Simulation summary

Crystal, Space group, Theory, Theoretical band gap [eV]
monoclinic LiCeBr5, "C2/c, monoclinic", r²SCAN+rVV10, 1.26
tetragonal Na2BaU2O7, "I4/mmm, tetragonal", DFT-HSE06, 3.80
hexagonal Rh5B4, "P63/mmc, hexagonal", DFT-r2SCAN, 0.00
monoclinic In2SiTe6, "C2/c, monoclinic", DFT-HSE06, 1.23
monoclinic NiRu3P8, "P2/m, monoclinic", DFT-HSE06, 0.00
trigonal Sr3Hf2TiO9, "P-3m1, trigonal", DFT-HSE06, 4.34
orthorhombic NbVO4, "C2221, orthorhombic", DFT-HSE06, 1.11
trigonal Fr2KBr3, "P-3m1, trigonal", DFT-HSE06, 5.10